Calculations on a neutral Te vacancy defect (VTe) in tetragonal InHg₂AgTe₄ [I4̄2m] (in the tellurium-rich limit) with r2SCAN+rVV10 yield a unrelaxed formation energy of 2.47 eV and a change of net moment of 0.0 μB.
Calculations on a neutral N vacancy defect (VN) in monoclinic Ca₅Si₂N₆ [C2/m] (Wyckoff 4i, x = 0.36, y = 0, z = 0.07, nitrogen-rich growth) with r2SCAN meta-GGA yield a unrelaxed formation energy of 4.41 eV and a change of net moment of 1 μB.
With r2SCAN meta-GGA, we obtain for a neutral vanadium vacancy defect (Va_{V}) in monoclinic V₄SnO₁₂ [C2] (4c site (0.21, 0.51, 0.5), under V-rich conditions) a unrelaxed formation energy of 16.27 eV and a change of net moment of 1 μB.
With r2SCAN+rVV10, we obtain for a neutral Bi vacancy defect (VBi) in monoclinic Bi₂AsS₂ [C2/m] (Wyckoff 4i, x = 0.27, y = 0, z = 0.83, bismuth-rich growth) (remark: ends as another defect, in which one As atom has moved into the empty site) a unrelaxed formation energy of 2.95 eV.
Calculations on a neutral Nb vacancy defect (VNb) in orthorhombic Pt₃Nb₂ [Immm] (in the niobium-rich limit) with r2SCAN meta-GGA yield a unrelaxed formation energy of 3.06 eV and a change of net moment of 0.0 μB.
Calculations on a neutral Ga vacancy defect (VGa) in tetragonal Ga₂Ta₃ [P4/mbm] (in the gallium-rich limit) with r2SCAN meta-GGA yield a unrelaxed formation energy of 3.48 eV and a change of net moment of 0.0 μB.
Calculations on a neutral Cu vacancy defect (VCu) in tetragonal Cu₂YSi₂ [I4/mmm] (in the copper-rich limit) with r2SCAN meta-GGA yield a unrelaxed formation energy of 1.39 eV and a change of net moment of 0.0 μB.
Calculations on a neutral Al vacancy defect (VAl) in cubic Al₄GeS₄ [Pa3̄] (8c site (0.22, 0.22, 0.22), under Al-rich conditions) with r2SCAN meta-GGA yield a unrelaxed formation energy of 5.02 eV and a change of net moment of 0.9 μB.
With r2SCAN meta-GGA, we obtain for a neutral Cu vacancy in CuAu3 [Pm-3m] (Cu-rich) a unrelaxed formation energy of 0.31 eV and a change of net moment of 0.0 μB.
With r2SCAN+rVV10, we obtain for a neutral As vacancy in In4As3P [P-43m] (As-rich) a unrelaxed formation energy of 2.84 eV.
Calculations on a neutral N vacancy defect (VN) in hexagonal WZnN₂ [P6₃mc] (Wyckoff 2b, x = 1/3, y = 2/3, z = 0.61, under nitrogen-rich conditions) with r2SCAN meta-GGA yield a unrelaxed formation energy of 3.31 eV and a change of net moment of 0.0 μB.
With r2SCAN meta-GGA, we obtain for a neutral O vacancy defect (Va_{O}) in triclinic V₄Bi₆SrO₂₀ [P1̄] (Wyckoff 2i, x = 0.33, y = 0.91, z = 0.9, oxygen-rich growth) a unrelaxed formation energy of 4.28 eV and a change of net moment of 0.0 μB.
With r2SCAN+U, we obtain for a neutral P vacancy defect (VP) in monoclinic BaCoP₂O₈ [C2/m] (in the phosphorus-rich limit) a unrelaxed formation energy of 15.55 eV and a change of net moment of 1 μB.
With r2SCAN+rVV10, we obtain for a neutral Sc vacancy defect (VSc) in rhombohedral ScBi₃S₆ [R3̄] (3b lattice site, (x, y, z) = (0, 0, 0.5), Sc-rich chemical potential limit) a unrelaxed formation energy of 9.37 eV and a change of net moment of 1 μB.
With r2SCAN+rVV10, we obtain for a neutral In vacancy in InSiTe3 [P-31m] (In-rich) a unrelaxed formation energy of 3.43 eV.
Calculations on a neutral Ta vacancy defect (VTa) in monoclinic TaLi₃O₄ [P2/c] (4g position, fractional coordinates 0.3, 0.38, 0.42, Ta-rich chemical potential) with r2SCAN meta-GGA yield a unrelaxed formation energy of 18.61 eV and a change of net moment of 1 μB.
Calculations on a neutral O vacancy defect (VO) in orthorhombic WSr₂O₅ [Pnma] (4a position, fractional coordinates 0, 0, 0, oxygen-rich environment) with r2SCAN meta-GGA (remark: Another defect let the crystal relax to a form that is 2 meV per atom lower, so the crystal is unstable at 0 K, and these numbers are for the undistorted form) yield a unrelaxed formation energy of 6.10 eV and a change of net moment of 0.0 μB.
Calculations on a neutral P vacancy defect (VP) in cubic ordered GaAs₀.₂₅P₀.₇₅ [P4̄3m] (in the phosphorus-rich limit) with r2SCAN meta-GGA yield a unrelaxed formation energy of 4.19 eV and a change of net moment of 0.9 μB.
With r2SCAN meta-GGA, we obtain for a neutral Rh vacancy in Sc2TiRh5B2 [P4/mbm] (site 2c at 0 0.5 0.5, Rh-rich) a unrelaxed formation energy of 2.91 eV and a change of net moment of 0.0 μB.
Calculations on a neutral Li vacancy defect (VLi) in LiNbO3-type TaLiO₃ (in the lithium-rich limit) with r2SCAN meta-GGA yield a unrelaxed formation energy of 5.88 eV and a change of net moment of 1 μB.